DFT results

Compound & System & Functional & Remark & Result \\
\hline
η2-AlCu & (31-2) face & r2SCAN & - & vacuum work function 4.4 eV \\
LaOBr on HfS2 & - & r2SCAN+rVV10 with HSE06 band edges & - & conduction band offset ΔEc (positive if lower in the bottom layer) 2.52 eV \\
F-43m GaAs(111)B on P63mc CdS(0001)A, fit 2 & - & r2SCAN+rVV10 with HSE06 band edges & - & valence band offset ΔEv (positive if lower in the substrate) 1.65 eV; conduction band offset ΔEc (positive if lower in the substrate) 0.769 eV \\
Ta2C(0001)/AgLaOS(001) & - & r2SCAN+rVV10 with HSE06 band edges & this method failed a lab check: a barrier's change between two metals on one substrate & n-SBH 1.25 eV; p-SBH 1.14 eV \\